hydroxylated (001) surface of anatase TiO$_2$ with 4.7 terminal OH groups per nm², N atom (in C6H16N, which has no bond to the surface; bonded to H and 3 C; donating an H bond to O) of reacted NEt3 (turned into C6H16N (with H from the slab, with no bond to the surface)), adsorbed at a surface density of 0.78 × 10¹⁴ per cm²
functional: HSE06 ΔSCF on r2SCAN+rVV10 geometries
remark: not checked against measurements; the real surface's full reconstruction is left out; other products may be lower
core-level N 1s binding-energy shift (relative to N bonded to 3 C in gaseous NEt3): 3.14 eV

reactant complex of the gas-phase ligand exchange Al(CH3)2Cl + Al(N(CH3)2)3 → Al(N(CH3)2)(CH3)Cl + Al(N(CH3)2)2(CH3), singlet state
functional: PBE0-D3(BJ)//ωB97X-D3(BJ)
remark: not checked against measurements
enthalpy at 298 K relative to the separated reactants: -179.9 kJ/mol

Ni$_2$Al$_3$ [P$\bar{3}$m1], vacancy-mediated migration of Re, occupying the Al lattice site, associated with a missing Al atom
functional: optB86b-vdW on r2SCAN geometries
remark: not checked against measurements; activation energies built on it missed their lab check
migration barrier (within the (001) plane): 1.40 eV
upper bound on the migration barrier (in all three dimensions): 1.67 eV
top of the highest hop in which the guest moves (above the lowest guest-vacancy pair): 1.40 eV

amorphous mixed oxide of indium, gallium and zinc in the atomic proportions 1:1:2, O atom (bonded to 2 In and 1 Ga; 2.69 Å from the defect) at an O vacancy holding one H (charge +1; as H on metal; the missing O was bonded to 2 In and 2 Zn; nearest metals Zn at 1.7 Å, In at 2.2 Å, In at 2.5 Å, Zn at 2.7 Å and Ga at 3.2 Å)
functional: r2SCAN
remark: such values missed their lab check; a learned potential made the glass
quadrupole coupling C_Q of ¹⁷O: 4.84 MHz
field-gradient asymmetry η: 0.39

MgZnO2 [Pmc21], Au on Mg's site, an ordered alloy
functional: r2SCAN
remark: this charge state isn't settled
distance from the Au atom to its nearest neighbour, O (charge +1): 2.09 Å
displacement of the Au atom from the lattice site (charge +1): 0.31 Å

intermediate in the aqueous cleavage of the Ge-Si bond of GeH$_2$(SiH$_3$)-SiH$_3$ (a cluster model of SiGe) by water, 4 further explicit waters, in pure water, direct path with no adduct; at this point: with the bond broken and a new group on the center
functional: B3LYP-D4/C-PCM
Ge-Si distance (bond to the leaving group): 4.252 Å

OH- and NH-covered beta-phase Si$_3$N$_4$(0001) (6.0 and 6.0 per nm², respectively), Ta atom (in C10H31N5Ta, which has no bond to the surface; bonded to 5 N) of reacted Ta(NMe2)5 (turned into C10H31N5Ta (with H from the slab, with no bond to the surface)), adsorbed at a surface density of 0.67 × 10¹⁴ per cm²
functional: HSE06 ΔSCF on r2SCAN+rVV10 geometries
remark: not checked against measurements; the surface is metastable, as it has a lower form; other products may be lower; less sure for a transition metal in a compound
core-level Ta 4f7/2 binding-energy shift (relative to Ta bonded to 5 N in gaseous Ta(NMe2)5): 1.61 eV

initially bare Au(111), after adsorbing 13.7 O per nm², 0.87 nm² cell
functional: r2SCAN+rVV10
remark: a rebuilt layer, which a real surface needn't reach
mean Bader charge (added O bonded to 3 Au): -0.78 e
mean O-Au bond length (added O bonded to 3 Au): 2.075 Å

the reaction O2* → 2 O* on Ir(111) precovered with 7.8 Cl per nm², 1.03 nm² cell
functional: harmonic transition-state theory on rev-vdW-DF2
remark: this method missed its lab check on clean surfaces' barriers; the layer rearranges into a higher form than its reference, and a lower one may exist; the search may have missed a lower arrangement of the layer
log10 of the forward rate constant in s⁻¹ (200 °C): 11.6
log10 of the forward rate constant in s⁻¹ (300 °C): 11.9
log10 of the forward rate constant in s⁻¹ (400 °C): 12.1
log10 of the backward rate constant in s⁻¹ (300 °C, per site at unit coverages): 1.5

superlattice of alternating (111) layers of perovskite BaTiO$_3$ and BaSnO$_3$, 1 and 1 cation planes in turn, stress-free, space group Fm-3m, pseudocubic axes a ≤ b ≤ c
functional: LDA
remark: the same calculation in PBEsol on the r2SCAN+rVV10 structure missed its lab check
optical permittivity along a: 5.29
optical permittivity along b: 5.29
optical permittivity along c: 5.29

(CH3)3CNH2 adsorbed on Rh(111) precovered with 3.0 PF3 per nm², 1.01 nm² cell
functional: rev-vdW-DF2
shortest bond from adsorbate N to surface Rh: 2.16 Å
longest C-C bond length within the adsorbate: 1.54 Å
C-N bond length within the adsorbate: 1.51 Å

non-crystalline Al$_2$O$_3$ layer over a non-crystalline InGaZn$_4$O$_7$ underlayer, O atom (bonded to 2 Al at 1.79 to 1.81 Å and 1 Zn at 1.92 Å; bonded to the added Zn; 5.2 Å into the amorphous Al2O3 from the interface) at Zn on Al's site (charge -1; 5.2 Å into the amorphous Al2O3 from the interface) in a stack
functional: HSE06 ΔSCF
remark: atoms' shifts narrowly missed their lab check; one small model of the interface
core-level O 1s binding-energy shift (relative to the mean line inside the amorphous Al2O3 without the defect): -0.69 eV

α-Al$_2$O$_3$, $\mathrm{Mg_{Al}}$–$\mathrm{C_{O}}$, global-minimum configuration found for each charge state
functional: DD-r2SCAN
remark: not checked against measurements
transition level above valence band (0/-1): 4.26 eV
pressure coefficient of the transition level's height above the valence band (0/-1): 4 meV/GPa
pressure coefficient of the transition level's depth below the conduction band (0/-1): 46 meV/GPa

ScAl [Pm$\bar{3}$m], $\mathrm{Hf_{Al}}$
functional: RPBE on r2SCAN geometries
remark: not checked against measurements
solution energy (against bulk Hf and bulk Al): 0.76 eV

thin-film GaN(0001) capacitor (wurtzite phase, RuO$_2$-terminated SrRuO$_3$(001) electrodes, short-circuited), 8 cation planes thick, cubic perovskite SrRuO3 strained to fit the film, single domain, planes counted from the interface that the polarization points away from
functional: r2SCAN+rVV10
remark: not checked against measurements; an electrode reconstructed; an interface reacted
out-of-plane polar cation-anion offset in cation plane 1: 0.74 Å
out-of-plane polar cation-anion offset in cation plane 2: 0.61 Å
out-of-plane polar cation-anion offset in cation plane 3: 0.62 Å
out-of-plane polar cation-anion offset in cation plane 4: 0.62 Å
out-of-plane polar cation-anion offset in cation plane 5: 0.62 Å
out-of-plane polar cation-anion offset in cation plane 6: 0.62 Å

amorphous In-Zn oxide (In:Zn = 1:3), O atom (neighbours In at 2.16 Å (which has 5 O), In at 2.21 Å (5 O), In at 2.32 Å (5 O), Zn at 2.48 Å (5 O); 1.65 Å from the defect) at an O vacancy (charge +2; the missing O was bonded to 3 In and 1 Zn; nearest metals In at 2.0 Å, Zn at 2.3 Å, In at 2.4 Å, In at 2.7 Å and In at 3.5 Å)
functional: LAK ΔSCF on r2SCAN geometries
remark: not checked against measurements; a learned potential made the glass; includes a lasting rearrangement of the glass; without the cell's charged background, about 0.2 eV higher per unit of positive charge
core-level O 1s binding-energy shift (relative to its element's mean in the defect-free film): -0.15 eV

I stripping from SiI$_3$N(C(CH$_3$)(NCH(CH$_3$)$_2$))(CH(CH$_3$)$_2$)* to SiI$_2$N(C(CH$_3$)(NCH(CH$_3$)$_2$))(CH(CH$_3$)$_2$)* + I* on NiSi(010) with Ni/Si termination (axes b < a < c)
functional: optB88-vdW//rev-vdW-DF2
remark: not checked against measurements; the surface itself rearranges; a lower, chelated state may have been missed
reaction energy (each species adsorbed separately): -2.22 eV

H-terminated InN(0001), reaction Ga(CH3)3(g) + H* → Ga(CH3)2* + CH4(g) (exchange with a surface group; the molecule's C atom bonds to the surface group's H atom, and the rest of the molecule stays on the surface) at a surface In atom, θ(H) = 3/4, in-plane cell area 1.30 nm²
functional: HSE06-D3(BJ)//r2SCAN+rVV10
remark: not checked against measurements
adsorption energy before reaction (negative if bound): -1.16 eV
reaction energy (from the separated reactants to the separated products): -1.69 eV
reaction energy (from the separated reactants to the adsorbed products, before desorption): -1.84 eV
desorption energy of the gaseous product: 0.15 eV

Zr [P6$_3$/mmc], Zn solute
functional: r2SCAN
remark: this method missed its lab check; this route is in doubt
equilibrium activation energy of diffusion as an interstitial, from its most stable site: 2.07 eV

clean (110) surface of molybdenum, surface Mo atom (bonded to 10 Mo, and to O, W and Cl of the adsorbate; level with the adsorbate-free surface's top heavy atom; one of 2 alike) beside intact adsorbed WOCl4, adsorbed at a surface density of 0.89 × 10¹⁴ per cm²
functional: r2SCAN ΔSCF on r2SCAN+rVV10 geometries
remark: its lab check passed, but had no case like this; partly dissociated, with a bond stretched by over 18%; at best metastable, as a reacted form is lower
core-level Mo 3d5/2 binding energy (from the Fermi level, calibrated to one measured line): 227.85 eV
core-level Mo 3d5/2 binding-energy shift (relative to the substrate's own line): -0.04 eV
initial-state part of the Mo 3d5/2 shift (relative to the substrate's own line): -0.05 eV
final-state (screening) part of the Mo 3d5/2 shift (relative to the substrate's own line): 0.01 eV

WN [Pm$\bar{3}$m], interstitial Hf diffusion
functional: PBEsol on r2SCAN geometries
remark: not checked against measurements; a lower path may be missing
migration barrier (in all three dimensions): 6.39 eV
solution energy at the highest saddle (against bulk Hf): 4.76 eV

defect complex of an oxygen vacancy and an added fluorine atom near the a-SiO$_2$/a-InGaZnO$_4$ heterointerface, 0.1 Å into the a-SiO$_2$ from interface 2
functional: HSE06
remark: one site in one model; a nearby site is lower; a lower state of another sort isn't counted; not checked against measurements
binding energy (positive if bound) relative to a free F atom (Fermi level at the VBM of amorphous InGaZnO4): 4.29 eV
binding energy (positive if bound) relative to a free F atom (Fermi level at mid-gap of amorphous InGaZnO4): 5.60 eV

TiSi$_2$ [Cmcm], interstitial Cl diffusion, Cl replacing and ejecting Si, highest-energy saddle for (010) in-plane diffusion, first shell 4 Si + 1 Ti, host Si atoms displaced from lattice sites
functional: r2SCAN
remark: rough, from a coarse k-mesh
relaxation volume: 29.3 Å³

S-segregated Ru(0001)/α-quartz SiO$_2$(0001) coincidence interface, O-terminated, one solute atom per 0.82 nm², with SiO$_2$ strained -0.9% and -0.9% to fit a 13:4 surface-cell match at 13.9° rotation
functional: PBEsol
remark: the same calculation in r2SCAN missed its lab check; an idealized interface, with no sites tried inside the SiO2; the fracture surfaces are metastable; the bare oxygen-rich face may have a lower form
Rice-Wang change in the work of separation per solute atom (negative if embrittling) (solute on the Ru fracture surface): -2.05 eV

Rh interstitial in hydrogenated amorphous silicon carbonitride (a-SiCN:H, 21 at.% H), net charge 0, mean of per-cell minimum-energy sites
functional: r2SCAN
remark: the glass is a bond-switching model; the guest binds to a flaw of the glass in some cells
Bader charge of Rh: -0.51 e
net spin moment: 1 μB

H-terminated Si(100)-(2×1) (one H per dimer atom), band of the C-C stretch of CH2 bonded to C and Si (mixed with the rock of CH3 bonded to C; wag of CH2 bonded to C and Si; the higher in wavenumber of 2 such; one mode per cell) at the reacting site after the step Si-H* + Si(nPr)Cl3 → Si-Si(nPr)Cl2* + HCl, in-plane cell area of 1.2 nm²
functional: rev-vdW-DF2
remark: the product may have lower forms
harmonic wavenumber: 1050 cm-1

La,Nb co-doped antipolar orthorhombic Pbca HfO$_2$ with 6.25% La and 6.25% Nb on the cation sites, on a (001) polar-phase template at 0% epitaxial strain, in its own energetically favored orientation, one Hf$_{28}$La$_2$Nb$_2$O$_{64}$ quasirandom configuration
functional: r2SCAN+rVV10
mean Bader charge of La: 2.15 e
mean Bader charge of Hf: 2.73 e
mean Bader charge of Nb: 2.88 e
mean Bader charge of O: -1.35 e

P21/c HfO$_2$ with S substituting for 3.12% of the anions, fully relaxed Hf$_{32}$O$_{62}$S$_2$ supercell
functional: r2SCAN+rVV10
remark: not checked against measurements
shortest edge of the pseudocubic cell: 5.107 Å
middle edge of the pseudocubic cell: 5.215 Å
longest edge of the pseudocubic cell: 5.241 Å

Ge(100)-(2×1), with one H on each dimer atom, etch step (*Ge)GeCl3 → *GeCl + GeCl2(g) (GeCl2 leaving; once the site has reacted with 2 HCl), 1.28 nm² cell
functional: r2SCAN+rVV10
remark: not checked against measurements; may include the relief of strain in an etched pit
reaction energy (to the adsorbed products, before desorption): 0.53 eV

monoclinic (P21/c) ZrO2 with Sc on 6.25% of the cation sites and Mo on 3.12% of the cation sites, stress-free, one quasi-random Zr29Sc2MoO64 cell
functional: LDA
remark: not checked against measurements
energy relative to the polar Pca21 phase: -38.8 meV per formula unit

AlN, $\mathrm{H_{i}}$–$\mathrm{Ca_{Al}}$, net magnetization 1 μB (q = +1), 0 μB (q = 0)
functional: DD-r2SCAN
transition level above valence band (+1/0): 1.03 eV
transition level below conduction band (+1/0): 5.62 eV

amorphous ternary oxide containing gallium and zinc in a mole ratio of 2 to 1, Ga atom (bonded to 4 O at 1.80 to 1.88 Å) (the lower in coupling of 2 such), pristine structure from quench run 4
functional: r2SCAN with semicore states
remark: such values missed their lab check; a learned potential made the glass
quadrupole coupling C_Q of ⁷¹Ga: -12.0 MHz